Simulation summary

With DFT (r2SCAN), we obtain for Hf<sub>3</sub>ZrC<sub>2</sub>Te<sub>2</sub> (P3m1) an elastic constant (C11) of 269 GPa, an elastic constant (C12) of 77.7 GPa, an elastic constant (C13) of 88.3 GPa, an elastic constant (C33) of 290 GPa, an elastic constant (C44) of 113 GPa and an elastic constant (C14) of -0.2 GPa.
With DFT (r2SCAN), we obtain for V<sub>6</sub>W<sub>5</sub>Mn (Immm) a field gradient Vzz (Mn) of 0.39 ×10²¹ V/m², a field gradient's asymmetry (Mn) of 0.96, a quadrupole coupling size (Mn) of 3.14 MHz and a highest NQR line (Mn) of 0.836 MHz.
With r2SCAN+rVV10, we obtain for Cs2YPuS4 (P2/m) a net moment of 0.6 μB per atom.
Calculations on La<sub>2</sub>Rh<sub>3</sub>IrSi<sub>4</sub> (P-4m2) with DFT (r2SCAN) yield an electrons per atom (filled shells, Ir 5d) of 8.0, a band centre from the Fermi level (filled shells, Ir 5d) of -3.43 eV, an electrons per atom (filled shells, Si 3p) of 2.7 and a band centre from the Fermi level (filled shells, Si 3p) of -3.66 eV.
Calculations on Na3UGe2Se6 (C2/m) with r2SCAN+rVV10 yield a nearest neighbours (U–Se) of 2.76 Å, a nearest neighbours (Ge–Se) of 2.81 Å and a nearest neighbours (Na–Se) of 2.98 Å.
Calculations on Cs2ReF7 (C2/c) with DFT (r2SCAN) yield an electrons per atom (filled shells, Cs 5p) of 6.0, a band centre from the valence band top (filled shells, Cs 5p) of -7.29 eV, an electrons per atom (filled shells, Re 5d) of 4.0, a band centre from the valence band top (filled shells, Re 5d) of -4.80 eV, an electrons per atom (filled shells, F 2p) of 5.6 and a band centre from the valence band top (filled shells, F 2p) of -4.67 eV.
With DFT (r2SCAN), we obtain for Ca<sub>8</sub>Ag<sub>2</sub>Bi (C2/m) a nearest neighbours (Ca–Ag) of 3.07 Å and a nearest neighbours (Ca–Bi) of 3.37 Å.
Calculations on NaB<sub>13</sub>C<sub>2</sub> (Imma) with r2SCAN shifted to the HSE06 gap yield a refractive index at 589 nm (along a) of 2.59, a refractive index at 589 nm (along b) of 2.77 and a refractive index at 589 nm (along c) of 2.62.